rhombohedral AsI3 (R-3): calculated and measured properties

### Density
| source | value | notes |
|---|---|---|
| r2SCAN+D4 | 4.77 g/cm³ | calculated |
| r²SCAN | 4.43 g/cm³ | calculated |
| measured | 4.73 g/cm³ | hexagonal, 298 K |

### Cohesive energy
| source | value | notes |
|---|---|---|
| r²SCAN | 1.87 eV/atom | calculated |
| diffusion Monte Carlo on cohesion (with LDA's fixed nodes) | 1.87 eV/atom | calculated |
| measured | 1.76 eV per atom | heats of formation |